Simulation summary

[r²SCAN on r²SCAN+rVV10 geometries] clean (110) surface of molybdenum, surface Mo atom (bonded to H and 10 Mo, and to C and Al of the adsorbate; 0.2 Å above the adsorbate-free surface's top heavy atom) beside intact adsorbed AlMe2(OiPr), 0.89 nm⁻² coverage (remark: at best metastable, as a reacted form is lower): ground-state QTAIM charge of Mo = 0.17 e, atoms-in-molecules (AIM) charge on Mo with the core vacancy present and its charge counted = -0.28 e
[HSE06] an O vacancy with added H and F near the interface of amorphous Al2O3 on amorphous InGaZnO4, 2.4 Å into the amorphous InGaZnO4 from interface 1 (remark: one site in one model; shallow levels aren't counted): stable charge state q for any EF in the a-InGaZnO4 gap = 2 e
[rev-vdW-DF2//r²SCAN+rVV10] HF(ads) on β-Si3N4(0001), surface termination 6.0 OH/nm² + 6.0 NH/nm², coverage 0.67 × 10¹⁴ cm⁻², molecular state (remark: not checked against measurements; the surface is metastable, as it has a lower form): electronic adsorption energy ΔE_ads, exothermic negative = -0.52 eV
[HSE06-D3(BJ)//r²SCAN+rVV10] bulk InF3 crystal (R-3c), etch reaction InF3(s) + pyridine(g) → InF3(py)(g) (py = pyridine) (remark: only r2SCAN+rVV10 has a lab check's verdict): overall reaction energy per removed atom = 1.72 eV
[PBEsol] Cl substituting for Si at the coincidence interface of B20 CoSi(001) with N-terminated TiN(111), one solute atom per 1.15 nm², matched at 6:15 surface cells, rotated by 0°, TiN strained by 1.5% and -2.4% (remark: not checked against measurements; an idealized interface, with no sites tried inside the TiN; the interface was relaxed in a higher electronic state): impurity segregation energy at the most favourable site with respect to a substitutional lattice site in bulk CoSi (negative = exothermic) = -1.35 eV
[rev-vdW-DF2] 1,2,4-triazole adsorbed on TiN(111), with a full layer of NH in the places of the next N, coverage 1.08 × 10¹⁴ cm⁻², molecular state (remark: not checked against measurements; an idealized termination): electronic adsorption energy ΔE_ads, exothermic negative = -0.47 eV
[r²SCAN on HSE06 geometries] InGaZnO4 (P2/m), (F(i) + F(i)) complex, Ga and Zn ordered in rows, charge -1, spin 1/2, about Cs symmetry, nucleus: In with 6 O at 2.14 to 2.24 Å, 3.12 Å from the atom with the most spin (remark: this charge is never the stable one; the sign means little, as η is near 1): ¹¹⁵In nuclear quadrupole coupling constant = 161 MHz
[transition-state theory on HSE06-D3(BJ)//r²SCAN+rVV10] Si(100)-2×1 fully covered by H–Si–Si–OH dimers with the same orientation along the row, reaction Mo(CO)6 → Mo(CO)5* + CO, lateral cell area 1.18 nm², under 10 Pa of gas (remark: r2SCAN+rVV10 missed its lab check on sticking probabilities): Ea(from adsorbed state, 250 °C) in the Arrhenius rate law = 1.34 eV, log10 k_fwd (k_fwd in s⁻¹, adsorbed reactant) at 250 °C = -0.1, log10 of the reverse rate constant in s⁻¹ at 250 °C = 7.8, log10 of the reactive sticking coefficient at 250 °C = -12.6
[scalar-relativistic LDA] free pair of neutral indium and osmium atoms, most stable electronic state found, E = 0 for the dissociated atoms (remark: not checked against measurements; lacks spin-orbit coupling, which matters here): interaction energy at a separation of 1.1 Å = 178.2 eV, interaction energy at a separation of 1.2 Å = 114.5 eV, interaction energy at a separation of 1.3 Å = 73.60 eV, interaction energy at a separation of 1.4 Å = 47.20 eV, interaction energy at a separation of 1.5 Å = 30.09 eV, interaction energy at a separation of 1.6 Å = 18.77 eV
[transition-state theory on r²SCAN+rVV10] bare Ru(0001), RuO4 adsorbed on a full inhibitor layer of butanethiol (bound by BuSH → C4H9S* + ½ H2; 5.7 per nm²), 1.57 nm² cell (remark: not checked against measurements; each molecule is taken to wait as the bound ion; it binds more strongly between the inhibitors; the adsorbed precursor is ionized, so this holds only at about one per cell; with estimated vibrations): kB T² d ln k_des/dT for molecular desorption at 250 °C = 1.12 eV, log10 of the frequency factor for molecular desorption in s⁻¹ at 250 °C = 15.4, log10(k_des/s⁻¹) for molecular desorption at 150 °C = 2.1, log10(k_des/s⁻¹) for molecular desorption at 250 °C = 4.6, log10(k_des/s⁻¹) for molecular desorption at 350 °C = 6.3
[r²SCAN+rVV10] Pca2_1 Hf0.5Zr0.5O2(001) ferroelectric capacitor with TiN(110) top and bottom electrodes in short circuit, 8 cation planes thick, ordered alloy, rock-salt TiN strained to fit the film, abrupt single-domain model, polarization counted from cubic fluorite, planes counted from the interface that the polarization points away from (remark: not checked against measurements): mean net Bader charge on the cations of cation layer 1 = 2.58 e, mean net Bader charge on the cations of cation layer 2 = 2.66 e, mean net Bader charge on the cations of cation layer 3 = 2.67 e, mean net Bader charge on the cations of cation layer 4 = 2.67 e, mean net Bader charge on the cations of cation layer 5 = 2.67 e, mean net Bader charge on the cations of cation layer 6 = 2.66 e
[r²SCAN+rVV10] substrate-free HfO2 film with a thickness of 5 cation layers, cut parallel to the (111) plane of the polar Pca21 crystal, c as the polar axis, 4 surface oxygen exchanged one-for-one for NH on each side per 45 Å² cell (remark: the same calculation in HSE06 missed its lab check; sensitive to the arrangement of H; the k-mesh can miss a band edge): IE from the bulk valence band edge (P⁺ face) = 4.79 eV, bulk-based ionization potential (IP) of the negative polar face = 6.41 eV
[PBEsol] IrAl (Pm-3m), vacancies created by randomly removing Ir atoms, 11.8 defects per 100 lattice sites, i.e. 24% of the Ir sublattice: d_min(Ir–Ir) = 2.86 Å, closest Ir···Al contact = 2.44 Å, d_min(Al–Al) = 2.64 Å
[PBE0-D3(BJ)/SMD//B3LYP-D4] aqueous SiH2(OH)-SnH3 + HF2⁻ reaction (Si–Sn cleavage, SiGeSn cluster model), with 3 extra water molecules treated explicitly, 1 mol L⁻¹ etchant, direct pathway involving no adduct (remark: this method missed its lab check): reactant-complex free energy at 25 °C, referenced to the free reactants = 16.2 kJ mol⁻¹, Gibbs energy of the first transition state relative to the separated reactants (Si-F forms, Si-Sn breaks and 2 H transfers, 25 °C) = 56.7 kJ/mol, Gibbs energy of the first intermediate relative to the separated reactants (with the bond broken and a new group on the center, 25 °C) = -7.2 kJ/mol, free energy of the second transition state (Si–F bond formation and hydrogen transfer) with respect to the isolated reactants at 25 °C = 12.6 kJ mol⁻¹, Gibbs energy of the 2nd intermediate with respect to the infinitely separated reactants at 25 °C (bond ruptured, new group attached to the centre) = -1.6 kJ mol⁻¹, G_rel of intermediate 3 (bond cleaved, new substituent on the central atom, 25 °C, zero at isolated reactants) = -10.3 kJ mol⁻¹
[HSE06] cadmoselite (CdSe), Ta(Cd) defect, μi = μi(pure element) for every species (remark: a hybrid suits this metal reservoir poorly; not checked against measurements): formation energy for EF in the middle of the band gap = 1.16 eV, equilibrium charge state for a mid-gap Fermi level = 2 e, energy of formation for net charge +3 with the electron chemical potential at the VBM = -1.08 eV, energy of formation for net charge +2 with the electron chemical potential at the VBM = -0.43 eV, energy of formation for net charge +1 with the electron chemical potential at the VBM = 0.63 eV
[r²SCAN+rVV10] amorphous SiO2 surface bearing 4.1 OH groups per nm², reaction [C2F3O2]* + Mo(CO)6 → [C2F3O2]Mo(CO)5* + CO at a full inhibitor layer of CF3COOH (bound by CF3COOH + OH* → C2O2F3* + H2O; 3.4 per nm²), less one molecule per cell,, 1.45 nm² supercell (remark: not checked against measurements; one patch of a glass that a learned potential made; the slab has a lower form): ΔE, separated reactants → adsorbed products = 0.58 eV
[a collision-limit estimate on CCSD(T)//PBE0-D3(BJ)] gas-phase reaction [AlCl2(NEt2)]2 → 2 AlCl2(NEt2) (remark: not checked against measurements): common logarithm of an upper bound on the high-pressure-limit rate constant in s⁻¹ at 200 °C = -8.7, common logarithm of an upper bound on the high-pressure-limit rate constant in s⁻¹ at 300 °C = -3.6, common logarithm of an upper bound on the high-pressure-limit rate constant in s⁻¹ at 400 °C = 0.0
[transition-state theory on r²SCAN+rVV10] amorphous Al2O3 surface bearing 7.2 OH groups per nm², reaction O-H* + Mo(NMe2)4 → O-Mo(NMe2)3* + HNMe2 (Mo(NMe2)4 = tetrakis(dimethylamido)molybdenum) at a full inhibitor layer of acetylacetone (enol) (bound by Hacac + OH* → C5H7O2* + H2O; 3.6 per nm²), lateral cell area 1.11 nm², under 10 Pa of gas (remark: not checked against measurements; a surface atom is drawn up, over an unknown barrier; an unconfirmed saddle; one patch of a glass that a learned potential made; the slab has a lower form; with estimated vibrations): base-10 logarithm of the per-site net rate in s⁻¹ at 150 °C, assuming no competing reactions = -35.6, base-10 logarithm of the per-site net rate in s⁻¹ at 250 °C, assuming no competing reactions = -29.8, base-10 logarithm of the per-site net rate in s⁻¹ at 350 °C, assuming no competing reactions = -25.9
[r²SCAN ΔSCF on r²SCAN+rVV10 geometries] bare, unpassivated NiSi(010) (space group No. 62, Pnma setting, b shortest), surface Ni atom (bonded to H and 4 Si, and to Si of the adsorbate; 0.2 Å above the adsorbate-free surface's top heavy atom) beside intact adsorbed SiH3, 0.89 nm⁻² coverage (remark: its lab check passed, but had no case like this; the thin slab distorts; the surface is metastable, as it has a lower form; at best metastable, as a reacted form is lower): Ni 2p3/2 core-level shift with respect to the substrate line = -0.53 eV, Ni 2p3/2 core-level shift excluding final-state screening, relative to the same line of the substrate = -0.51 eV, Ni 2p3/2 core-level shift from the substrate line (final-state part only) = -0.02 eV
[scalar-relativistic MP2] free pair of neutral beryllium and oxygen atoms, lowest state identified, atoms colliding head-on, vs. initial relative kinetic energy (remark: not checked against measurements): minimum interatomic separation R_min in a collision at 1 eV = 0.983 Å, minimum interatomic separation R_min in a collision at 3 eV = 0.948 Å, minimum interatomic separation R_min in a collision at 10 eV = 0.862 Å, minimum interatomic separation R_min in a collision at 30 eV = 0.728 Å, minimum interatomic separation R_min in a collision at 100 eV = 0.500 Å, minimum interatomic separation R_min in a collision at 300 eV = 0.3169 Å
[r2SCAN] zincblende GaAs, H(i) defect, charge +1, C3v symmetry, local vibrational mode: the highest of 2, mainly a stretch of As-H (remark: rough, as the stretch pulls hard on its neighbours): ω_harm = 2106 cm⁻¹, ω_harm (64-site cell, 1 k-point) = 2113 cm⁻¹, harmonic frequency with the defect's H replaced by D = 1497 cm⁻¹
[r²SCAN ΔSCF on r²SCAN+rVV10 geometries] clean RuAl(110) slab, O atom (in C5CrO5; bonded to C and Cr) of reacted Cr(CO)6 (split into C5CrO5 (on Al and Ru) and CO (on Al and Ru)), 1.00 nm⁻² coverage (remark: not checked against measurements; other products may be lower): O 1s binding energy shift relative to O bonded to C in gas-phase Cr(CO)6 (work function of the adsorbate-free surface added) = -4.21 eV, initial-state contribution to the O 1s core-level shift relative to O bonded to C in gas-phase Cr(CO)6, with the work function of the adsorbate-free surface added = -1.23 eV, O 1s BE shift due to final-state effects, referenced to O bound to C in Cr(CO)6 vapor (WF of the adsorbate-free surface added to the BE) = -2.98 eV
[CCSD(T)//PBE0-D3(BJ)] gas-phase reaction BH2(nPr) → BH2 + nPr (remark: not checked against measurements): bond strength as the dissociation enthalpy at T = 298 K = 424.5 kJ mol⁻¹
[harmonic transition-state theory on RPBE//rev-vdW-DF2] the reaction Al(CH3)Cl2* → AlCl2* + CH3* on Ni(111) (remark: a bond is so stretched that an adsorbate may be little more than its pieces; no saddle, as the path falls straight to the products): log10 k_fwd (s⁻¹) at 200 °C = 9.4, log10 k_fwd (s⁻¹) at 300 °C = 9.8, log10 k_fwd (s⁻¹) at 400 °C = 10.1
[r²SCAN on r²SCAN+rVV10 geometries] porous organosilicate glass (SiCOH) with a CH3:Si ratio of 2:3 (Si27C18O45H54 model), reaction Si-CH3 + HF → Si-F + CH4 of one molecule with one Si-CH3 bond, minimum over the sampled bonds of this type (remark: barely checked against measurements; the glass is a bond-switching model; probably about 0.2 eV too low, to judge by coupled cluster on molecules): energy of the transition state with respect to the separated reactants (free molecule and glass) = 1.37 eV
[r2SCAN] Cl_O defect in a-In-Ga-Zn-O with a cation ratio of In:Ga:Zn = 2:3:1, Fermi energy set to the CBM, with respect to ½Cl2 and ½O2 (remark: a learned potential made the glass; not checked against measurements; some of its traps are shallow in r2SCAN, and may ionise in a larger cell): standard deviation of the defect formation energy across sites (q = -1) = 0.58 eV
[ωB97M-V//r²SCAN+rVV10] amorphous-phase HfF4, reaction Hf(NMe2)* + F* + HNMe2(g) → Hf(NMe2)2* + HF(g) at a top Hf atom (originally bonded to 6 F), 1.39 nm² surface cell (remark: not checked against measurements; one site of one small amorphous model): ligand uptake energy (negative = exothermic) = 1.15 eV
[harmonic transition-state theory on optB88-vdW//rev-vdW-DF2] CoCl2* + SiCl3* -> CoCl* + SiCl4* on Co/Si-terminated CoSi (100) (remark: the same calculation in rev-vdW-DF2 missed its lab check on barriers; a lower minimum than the products' lies just after the saddle): common logarithm of the rate constant of the back reaction in s⁻¹ per site, at 300 °C and unit coverages = 13.1
[scalar-relativistic r²SCAN] free pair of neutral yttrium and lead atoms, lowest-energy state found, μ > 0 for Pb(δ+) polarity: dipole at 2.4 Å internuclear separation = -2.90 D, dipole at 2.6 Å internuclear separation = -3.29 D
[one-shot HSE06 on r²SCAN+rVV10 orbitals and geometries] free-standing (0001) film of 6 cation layers cut from layered hexagonal (P63/mmc) ZnO, bare slab, Miller indices for a 3.4 × 3.4 × 4.4 Å cell (remark: this method missed its lab check; the k-mesh can miss a band edge): ionisation energy I from bulk Ev (mean of top and bottom faces) = 6.68 eV
[r2SCAN] H solute at the Σ5(310)[001] STGB in fcc Rh, best interstitial site found, one segregated atom per 0.91 nm² of boundary plane (remark: this method missed its lab check): energy of the segregated solute minus that of the solute on an interstitial site in bulk Rh = -0.36 eV
[PBEsol] isolated Ru adatom on Cu(100) with 25% Pt in the top layer (remark: not checked against measurements; the adatom is metastable, as it's lower once it enters or rearranges the surface; the added element's arrangement is assumed): adatom migration barrier for hopping in the most favorable direction = 0.952 eV, Ea (exchange mechanism, adatom with surface atom) = 0.719 eV